Simulation summary

fcc Pd, substitutional tantalum atom (TaPd), 1.85% Ta / r²SCAN+D3(BJ)-ATM / density of states within about 0.4 eV of the Fermi level 1.572 states/eV per atom
tetragonal Co4CrGa3 (P4/mmm) / r²SCAN+rVV10 / density of states within about 0.4 eV of the Fermi level 0.470 states/eV per atom / spin polarisation near the Fermi level 45.66 % / largest spin moment on one atom 1.772 μB
famatinite Cu3SbS4 (I-42m) / r2SCAN / density of states within about 0.4 eV of the Fermi level 0.235 states/eV per atom
monoclinic Ag2Pd5 (C2/c) / r²SCAN+SOC / density of states within about 0.4 eV of the Fermi level 1.223 states/eV per atom
tetragonal Ge2NbRu3 (P4/mmm) / PBEsol / density of states within about 0.4 eV of the Fermi level 0.581 states/eV per atom
orthorhombic B4Mn2Ta (Immm), substitutional gallium impurity at the boron site (GaB) (3-fold site), 1 in 20 / PBEsol / density of states within about 0.4 eV of the Fermi level 0.392 states/eV per atom / net spin moment of the cell 18.61 μB / largest spin moment on one atom 1.942 μB
rhombohedral Ca3Co2O6 (R-3c), substitutional iridium impurity at the cobalt site (IrCo) (site 1 of 2), 1 in 8 / PBEsol / density of states within about 0.4 eV of the Fermi level 0.435 states/eV per atom / spin polarisation near the Fermi level -58.99 % / net spin moment of the cell 12 μB / largest spin moment on one atom 2.684 μB
trigonal C3Ta2TiV3 (P3m1), substitutional nitrogen impurity at the carbon site (N_C) (site 2 of 3), 16.7% N / r2SCAN / density of states within about 0.4 eV of the Fermi level 0.500 states/eV per atom